First-principles data

GaN, Cd_Ga–Cd_Ga, N↑ − N↓ equivalent to 1 μB at q = -1 and 0 μB at q = -2 by HSE06 (remark: the pair isn't bound at some charges; such values missed their lab check) => lattice relaxation energy in charge state -1, starting from the relaxed structure of charge state -2 0.37 eV, Huang–Rhys factor in charge state -1, starting from the geometry of charge state -2 8.5, effective phonon energy at charge -1, -1/-2 configuration coordinate 32 meV, lattice relaxation energy in charge state -2, starting from the relaxed structure of charge state -1 0.42 eV, Huang–Rhys factor in charge state -2, starting from the geometry of charge state -1 9.3, effective phonon energy at charge -2, -1/-2 configuration coordinate 36 meV
Ge, P_Ge–Sb_Ge, N↑ − N↓ equivalent to 1 μB at q = +1 and 0 μB at q = 0 by HISS (remark: one charge is never the lowest (negative U); it has rearranged away from the named sites; the pair isn't bound at some charges; from an extrapolated curve; such values missed their lab check) => lattice relaxation energy in charge state 0, starting from the relaxed structure of charge state +1 0.48 eV
MgO, point defect Sc_Mg, N↑ − N↓ equivalent to 0 μB at q = +1 and 1 μB at q = 0 by DD-r²SCAN (remark: such values missed their lab check) => lattice relaxation energy in charge state +1, starting from the relaxed structure of charge state 0 1.37 eV, Huang–Rhys factor in charge state +1, starting from the geometry of charge state 0 17, effective phonon energy at charge +1, +1/0 configuration coordinate 78 meV, lattice relaxation energy in charge state 0, starting from the relaxed structure of charge state +1 1.38 eV, Huang–Rhys factor in charge state 0, starting from the geometry of charge state +1 17, effective phonon energy at charge 0, +1/0 configuration coordinate 77 meV
InGaZnO4 (space group P2/m), Li on Zn's site next to N on O's site, with its cations ordered, on the O site with 2 Ga + 2 Zn neighbours at a mean 1.99 Å, net spin 1 μB at charge +3 and 2 μB at charge +2, in a metastable form at charge +2 by HSE06 (remark: one charge is never the lowest (negative U); from an extrapolated curve; such values missed their lab check) => lattice relaxation energy in charge state +2, starting from the relaxed structure of charge state +3 1.14 eV, Huang–Rhys factor in charge state +2, starting from the geometry of charge state +3 39
Si, S_Si–Sb_Si, N↑ − N↓ equivalent to 0 μB at q = +1 and 1 μB at q = 0 by r2SCAN (remark: it has rearranged away from the named sites; depends on the cell's size; such values missed their lab check) => lattice relaxation energy in charge state +1, starting from the relaxed structure of charge state 0 0.03 eV, Huang–Rhys factor in charge state +1, starting from the geometry of charge state 0 0.92, effective phonon energy at charge +1, +1/0 configuration coordinate 29 meV, lattice relaxation energy in charge state 0, starting from the relaxed structure of charge state +1 0.02 eV, Huang–Rhys factor in charge state 0, starting from the geometry of charge state +1 0.85, effective phonon energy at charge 0, +1/0 configuration coordinate 28 meV
baddeleyite (ZrO2), point defect Sb_Zr, N↑ − N↓ equivalent to 0 μB at q = +1 and 1 μB at q = 0 by r2SCAN (remark: one charge is never the lowest (negative U); such values missed their lab check) => lattice relaxation energy in charge state +1, starting from the relaxed structure of charge state 0 1.28 eV, Huang–Rhys factor in charge state +1, starting from the geometry of charge state 0 25, effective phonon energy at charge +1, +1/0 configuration coordinate 46 meV, lattice relaxation energy in charge state 0, starting from the relaxed structure of charge state +1 1.19 eV, Huang–Rhys factor in charge state 0, starting from the geometry of charge state +1 26, effective phonon energy at charge 0, +1/0 configuration coordinate 40 meV
alpha-quartz SiO2 (space group P3221), C on O's site next to interstitial Li, net spin 1 μB at charge +2 and 2 μB at charge +1, in a metastable form at charge +2 by HISS (remark: one charge is never the lowest (negative U); it has rearranged away from the named sites; the pair isn't bound at some charges; such values missed their lab check) => lattice relaxation energy in charge state +2, starting from the relaxed structure of charge state +1 1.76 eV, lattice relaxation energy in charge state +1, starting from the relaxed structure of charge state +2 1.16 eV
monoclinic HfO2 (space group P21/c), N_O–Ta_Hf, 3-fold Hf-coordinated O site, mean distance 2.08 Å, total magnetic moment 0 μB for q = +2 and 1 μB for q = +1 by HSE06 (remark: one charge is never the lowest (negative U); a lower electronic state was found; such values missed their lab check) => lattice relaxation energy in charge state +2, starting from the relaxed structure of charge state +1 2.21 eV, lattice relaxation energy in charge state +1, starting from the relaxed structure of charge state +2 3.69 eV
α-Al2O3 (space group R-3c), point defect Te_O, N↑ − N↓ equivalent to 1 μB at q = -1 and 0 μB at q = -2 by HSE06 (remark: one charge is never the lowest (negative U); such values missed their lab check) => lattice relaxation energy in charge state -1, starting from the relaxed structure of charge state -2 1.84 eV, Huang–Rhys factor in charge state -1, starting from the geometry of charge state -2 28, effective phonon energy at charge -1, -1/-2 configuration coordinate 60 meV, effective phonon energy at charge -2, -1/-2 configuration coordinate 63 meV, emission FWHM at 0 K for hole capture in charge state -2 0.86 eV
β-Si3N4 (space group P63/m), interstitial O next to interstitial O, net spin 0 μB at charge 0 and 1 μB at charge -1, in a metastable form at charge -1 by r2SCAN (remark: a lower electronic state was found; such values missed their lab check) => lattice relaxation energy in charge state 0, starting from the relaxed structure of charge state -1 1.16 eV, Huang–Rhys factor in charge state 0, starting from the geometry of charge state -1 27, effective phonon energy at charge 0, 0/-1 configuration coordinate 37 meV, lattice relaxation energy in charge state -1, starting from the relaxed structure of charge state 0 1.30 eV, Huang–Rhys factor in charge state -1, starting from the geometry of charge state 0 30, effective phonon energy at charge -1, 0/-1 configuration coordinate 38 meV
C (space group Fd-3m), Si on C's site next to a vacancy of C, net spin 1 μB at charge -1 and 0 μB at charge -2 by DD-r²SCAN (remark: such values missed their lab check) => lattice relaxation energy in charge state -1, starting from the relaxed structure of charge state -2 0.08 eV, Huang–Rhys factor in charge state -1, starting from the geometry of charge state -2 0.84, effective phonon energy at charge -1, -1/-2 configuration coordinate 99 meV, lattice relaxation energy in charge state -2, starting from the relaxed structure of charge state -1 0.09 eV, Huang–Rhys factor in charge state -2, starting from the geometry of charge state -1 0.84, effective phonon energy at charge -2, -1/-2 configuration coordinate 102 meV
InP, point defect Re_In, N↑ − N↓ equivalent to 1 μB at q = +1 and 0 μB at q = 0 by HSE06 (remark: such values missed their lab check) => lattice relaxation energy in charge state +1, starting from the relaxed structure of charge state 0 0.10 eV, Huang–Rhys factor in charge state +1, starting from the geometry of charge state 0 4.7, effective phonon energy at charge +1, +1/0 configuration coordinate 18 meV, lattice relaxation energy in charge state 0, starting from the relaxed structure of charge state +1 0.10 eV, Huang–Rhys factor in charge state 0, starting from the geometry of charge state +1 4.6, effective phonon energy at charge 0, +1/0 configuration coordinate 18 meV
zircon (ZrSiO4), point defect P_Si, N↑ − N↓ equivalent to 1 μB at q = -2 and 0 μB at q = -3, higher-lying local minimum at q = -3 by HSE06 (remark: one charge is never the lowest (negative U); such values missed their lab check) => lattice relaxation energy in charge state -2, starting from the relaxed structure of charge state -3 1.24 eV, Huang–Rhys factor in charge state -2, starting from the geometry of charge state -3 28, effective phonon energy at charge -2, -2/-3 configuration coordinate 39 meV, lattice relaxation energy in charge state -3, starting from the relaxed structure of charge state -2 1.12 eV, Huang–Rhys factor in charge state -3, starting from the geometry of charge state -2 26, effective phonon energy at charge -3, -2/-3 configuration coordinate 36 meV
rhombohedral LaAlO3 (space group R-3c), vacancy of Al, net spin 2 μB at charge +1 and 1 μB at charge 0, in a metastable form at charge 0 by DD-r²SCAN (remark: the same atoms are lower as another defect; such values missed their lab check) => lattice relaxation energy in charge state +1, starting from the relaxed structure of charge state 0 1.12 eV, Huang–Rhys factor in charge state +1, starting from the geometry of charge state 0 36, effective phonon energy at charge +1, +1/0 configuration coordinate 25 meV, lattice relaxation energy in charge state 0, starting from the relaxed structure of charge state +1 1.60 eV, Huang–Rhys factor in charge state 0, starting from the geometry of charge state +1 50, effective phonon energy at charge 0, +1/0 configuration coordinate 28 meV
ZnSe, point defect Se_Zn, N↑ − N↓ equivalent to 0 μB at q = 0 and 1 μB at q = -1 by DD-r²SCAN (remark: a lower electronic state was found; such values missed their lab check) => lattice relaxation energy in charge state 0, starting from the relaxed structure of charge state -1 1.02 eV, lattice relaxation energy in charge state -1, starting from the relaxed structure of charge state 0 1.09 eV
tetragonal SrTiO3 (space group I4/mcm), Au on Ti's site, net spin 1 μB at charge -2 and 0 μB at charge -3 by DD-r²SCAN (remark: one charge is never the lowest (negative U); depends on the cell's size; may include a distortion of the host itself; such values missed their lab check) => lattice relaxation energy in charge state -2, starting from the relaxed structure of charge state -3 1.55 eV, lattice relaxation energy in charge state -3, starting from the relaxed structure of charge state -2 1.81 eV
monoclinic Ga2O3, Ti_Ga–H_i, gallium site having 6 oxygen neighbours, mean distance 2.00 Å, excess of spin-up over spin-down worth 0 μB at charge +2 and 1 μB at charge +1, charge +1 relaxed to a metastable form by r2SCAN (remark: the pair isn't bound at some charges; such values missed their lab check) => lattice relaxation energy in charge state +2, starting from the relaxed structure of charge state +1 0.95 eV, Huang–Rhys factor in charge state +2, starting from the geometry of charge state +1 16, effective phonon energy at charge +2, +2/+1 configuration coordinate 52 meV, effective phonon energy at charge +1, +2/+1 configuration coordinate 47 meV
4H-SiC, vanadium replacing silicon paired with a carbon vacancy, C(h) and Si(h) sites, total moment 1 μB at q = +2 and 2 μB at q = +1, metastable geometry at q = +2 by HSE06 (remark: such values missed their lab check) => lattice relaxation energy in charge state +2, starting from the relaxed structure of charge state +1 0.35 eV, Huang–Rhys factor in charge state +2, starting from the geometry of charge state +1 6.1, effective phonon energy at charge +2, +2/+1 configuration coordinate 48 meV, lattice relaxation energy in charge state +1, starting from the relaxed structure of charge state +2 0.36 eV, Huang–Rhys factor in charge state +1, starting from the geometry of charge state +2 6.3, effective phonon energy at charge +1, +2/+1 configuration coordinate 48 meV
bixbyite In2O3 (space group Ia-3), Zn_In–V_In, first In site 6-coordinate by O, mean 2.18 Å, second In site 6-coordinate by O, mean 2.19 Å, spin-only moments 0 μB (charge -2) and 1 μB (charge -3), charge -2 in a higher-lying local minimum by HSE06 (remark: one charge is never the lowest (negative U); a lower electronic state was found; the pair isn't bound at some charges; from an extrapolated curve; such values missed their lab check) => lattice relaxation energy in charge state -3, starting from the relaxed structure of charge state -2 3.99 eV
AlN, point defect Pd_Al, N↑ − N↓ equivalent to 3 μB at q = 0 and 2 μB at q = -1 by HISS (remark: such values missed their lab check) => lattice relaxation energy in charge state 0, starting from the relaxed structure of charge state -1 0.60 eV, Huang–Rhys factor in charge state 0, starting from the geometry of charge state -1 7.8, effective phonon energy at charge 0, 0/-1 configuration coordinate 67 meV, lattice relaxation energy in charge state -1, starting from the relaxed structure of charge state 0 0.63 eV, Huang–Rhys factor in charge state -1, starting from the geometry of charge state 0 8.2, effective phonon energy at charge -1, 0/-1 configuration coordinate 67 meV
ZnO, point defect Pb_Zn, N↑ − N↓ equivalent to 1 μB at q = +1 and 0 μB at q = 0 by HISS (remark: such values missed their lab check) => lattice relaxation energy in charge state +1, starting from the relaxed structure of charge state 0 0.92 eV, Huang–Rhys factor in charge state +1, starting from the geometry of charge state 0 19, effective phonon energy at charge +1, +1/0 configuration coordinate 44 meV, lattice relaxation energy in charge state 0, starting from the relaxed structure of charge state +1 0.89 eV, Huang–Rhys factor in charge state 0, starting from the geometry of charge state +1 20, effective phonon energy at charge 0, +1/0 configuration coordinate 40 meV
anatase TiO2 (space group I41/amd), N on O's site, net spin 2 μB at charge +3 and 1 μB at charge +2, in a metastable form at charge +3 by r2SCAN (remark: one charge is never the lowest (negative U); a lower electronic state was found; from an extrapolated curve; such values missed their lab check) => lattice relaxation energy in charge state +3, starting from the relaxed structure of charge state +2 1.23 eV
cubic Y2O3, point defect Si_Y, yttrium site having 6 oxygen neighbours, mean distance 2.28 Å, excess of spin-up over spin-down worth 0 μB at charge -1 and 1 μB at charge -2, charge -2 relaxed to a metastable form by HISS (remark: it has rearranged away from the named sites; such values missed their lab check) => lattice relaxation energy in charge state -1, starting from the relaxed structure of charge state -2 1.36 eV, Huang–Rhys factor in charge state -1, starting from the geometry of charge state -2 36, effective phonon energy at charge -1, -1/-2 configuration coordinate 33 meV, effective phonon energy at charge -2, -1/-2 configuration coordinate 33 meV
GeSi3 (space group P-4m2), point defect Fe_i, ordered alloy by HSE06 (remark: a lower state may be missing; unreliable, as a larger cell changes the relaxation energy greatly; this method missed its lab check on levels) => Franck-Condon shift dFC for capture of a hole by a center of charge 0 0.13 eV
luzonite-type Ga3AlAs4, point defect Pd_Al, ordered alloy by r²SCAN with HSE06 band edges (remark: unreliable, as a larger cell changes the relaxation energy greatly) => E_rel (e⁻ capture at q = 0) 0.16 eV, average vibrational quantum for electron capture by a centre of charge 0 20 meV
HfZrO4 (space group Pc), Si_Hf–V_O, O site, 2 Hf + 1 Zr neighbours at a mean 2.11 Å, net moment 1 μB at charge +1 and 0 μB at charge 0, metastable form at charge +1 by HISS (remark: it has rearranged away from the named sites; one charge is never the lowest (negative U); such values missed their lab check) => lattice relaxation energy in charge state +1, starting from the relaxed structure of charge state 0 1.55 eV, Huang–Rhys factor in charge state +1, starting from the geometry of charge state 0 47, effective phonon energy at charge +1, +1/0 configuration coordinate 29 meV, lattice relaxation energy in charge state 0, starting from the relaxed structure of charge state +1 1.62 eV, Huang–Rhys factor in charge state 0, starting from the geometry of charge state +1 43, effective phonon energy at charge 0, +1/0 configuration coordinate 34 meV
rutile GeO2, point defect Ga_Ge, N↑ − N↓ equivalent to 1 μB at q = 0 and 0 μB at q = -1 by HISS (remark: from an extrapolated curve; such values missed their lab check) => lattice relaxation energy in charge state 0, starting from the relaxed structure of charge state -1 1.43 eV, Huang–Rhys factor in charge state 0, starting from the geometry of charge state -1 32
zinc-blende SiGe (space group F-43m), B on Si's site next to a vacancy of Si, an ordered alloy, net spin 1 μB at charge -2 and 0 μB at charge -3 by DD-r²SCAN (remark: the spin is unsure; the same atoms are lower as another defect; a lower electronic state was found; the pair isn't bound at some charges; such values missed their lab check) => lattice relaxation energy in charge state -2, starting from the relaxed structure of charge state -3 0.21 eV, Huang–Rhys factor in charge state -2, starting from the geometry of charge state -3 18, effective phonon energy at charge -2, -2/-3 configuration coordinate 12 meV, lattice relaxation energy in charge state -3, starting from the relaxed structure of charge state -2 0.23 eV, Huang–Rhys factor in charge state -3, starting from the geometry of charge state -2 19, effective phonon energy at charge -3, -2/-3 configuration coordinate 12 meV
CdTe, point defect Ta_Cd, N↑ − N↓ equivalent to 1 μB at q = +2 and 2 μB at q = +1 by HSE06 (remark: such values missed their lab check) => lattice relaxation energy in charge state +2, starting from the relaxed structure of charge state +1 0.24 eV, Huang–Rhys factor in charge state +2, starting from the geometry of charge state +1 17, effective phonon energy at charge +2, +2/+1 configuration coordinate 13 meV, lattice relaxation energy in charge state +1, starting from the relaxed structure of charge state +2 0.26 eV, Huang–Rhys factor in charge state +1, starting from the geometry of charge state +2 17, effective phonon energy at charge +1, +2/+1 configuration coordinate 14 meV
HfSiO4 (space group I41/amd), Cu on Hf's site, net spin 4 μB at charge +1 and 3 μB at charge 0 by HSE06 (remark: the same atoms are lower as another defect; the spin is unsure; from an extrapolated curve; such values missed their lab check) => lattice relaxation energy in charge state +1, starting from the relaxed structure of charge state 0 1.17 eV, Huang–Rhys factor in charge state +1, starting from the geometry of charge state 0 34
GaAs, V_As–H_i, m = 0 μB (q = 0) and 1 μB (q = -1), metastable geometry for q = 0 and -1 by HSE06 (remark: one charge is never the lowest (negative U); from an extrapolated curve; such values missed their lab check) => lattice relaxation energy in charge state -1, starting from the relaxed structure of charge state 0 0.45 eV, Huang–Rhys factor in charge state -1, starting from the geometry of charge state 0 36
GaP, point defect Ir_Ga, N↑ − N↓ equivalent to 0 μB at q = +2 and 1 μB at q = +1 by r2SCAN (remark: such values missed their lab check) => lattice relaxation energy in charge state +2, starting from the relaxed structure of charge state +1 0.15 eV, Huang–Rhys factor in charge state +2, starting from the geometry of charge state +1 8.0, effective phonon energy at charge +2, +2/+1 configuration coordinate 17 meV, lattice relaxation energy in charge state +1, starting from the relaxed structure of charge state +2 0.16 eV, Huang–Rhys factor in charge state +1, starting from the geometry of charge state +2 8.3, effective phonon energy at charge +1, +2/+1 configuration coordinate 18 meV